Formula & Symmetry & Functional & Remark & Formation enthalpy [eV atom⁻¹] \\
\hline
AgDySe$_{2}$ & R$\bar{3}$m & MACE-MPA-0 (machine-learned potential) & - & -1.18 \\
YZr2Al4 & I4/mmm & DFT (LDA) & doubtful: it includes the strain energy of another functional's geometry & -0.44 \\
Ag$_{4}$Ni$_{2}$PtCo & I4mm & PET-OMat-S (machine-learned potential) & - & 0.26 \\
BiInAuNi$_{3}$ & P$\bar{6}$m2 & OFR2 & doubtful: it includes the strain energy of another functional's geometry & 0.27 \\
SnGeSe$_{2}$ & C2/m & TM & - & -0.31 \\
K$_{2}$MgSiTeSe$_{3}$ & Cm & DFT (LDA) & doubtful: it includes the strain energy of another functional's geometry & -1.01 \\
Sc$_{2}$Ge$_{2}$Se$_{7}$ & C2/m & vdW-DF & - & -0.72 \\
CN$_{2}$OSe$_{2}$ & P2$_{1}$2$_{1}$2$_{1}$ & HSE06+D3(BJ) & doubtful: it includes the strain energy of another functional's geometry & 0.50 \\
PtHf$_{3}$S$_{2}$Se$_{6}$ & P2/m & r2SCAN+D3(BJ) & - & -1.26 \\
BeZn4Se3Te2 & Imm2 & DFT-PBEsol & - & -0.54 \\
In2Al2SbAs3 & Cmmm & r2SCAN+rVV10 & doubtful: it includes the strain energy of another functional's geometry & -0.10 \\
SnIn$_{4}$Te$_{4}$ & Pa$\bar{3}$ & hybrid DFT (HSE06) & - & -0.38 \\
Pt$_{3}$GeS$_{4}$ & Pmm2 & DFT-PBEsol & - & -0.10 \\
Ga$_{6}$O & R$\bar{3}$m & hybrid DFT (HSE06) & - & -0.34 \\
HgPb$_{3}$S$_{2}$Se$_{2}$ & R3m & SevenNet-0 (machine-learned potential) & - & -0.36 \\
AgY$_{2}$Mg & Amm2 & DFT-PBEsol & - & -0.13 \\
CuNiSrSi & P6$_{3}$mc & hybrid DFT (HSE06) & doubtful: it includes the strain energy of another functional's geometry & -0.39 \\
CrPt6Tl & P4/mmm & DFT-PBEsol & - & -0.13 \\
SnTi$_{2}$Ca$_{2}$O$_{8}$ & C2/m & r2SCAN+D3(BJ)-ATM & - & -3.08 \\
SnZrHf$_{2}$S$_{8}$ & P1 & SevenNet-l3i5+D3(BJ) (machine-learned potential) & - & -1.37 \\
B$_{4}$PBiSb$_{2}$ & Pmm2 & DFT-PBEsol & - & 0.39 \\
InCuBa$_{2}$O$_{3}$S & P4/nmm & MACE-MPA-0 (machine-learned potential) & - & -1.86 \\
TiBaAs$_{2}$O$_{8}$ & P$\bar{3}$ & r2SCAN+rVV10 & doubtful: it includes the strain energy of another functional's geometry & -2.33 \\
NbTaSc & P3m1 & MACE-MPA-0 (machine-learned potential) & - & 0.12 \\